Calculated properties

cadmium zinc telluride CdZnTe$_2$ (space group R3m), -3.6% (0001) biaxial strain; HSE06@PBE; calculated min. direct gap: 1.303 eV
W4S5Se3 (space group Pm), Pm order with 45% unlike pairs; HSE06; calculated min. direct gap: 1.771 eV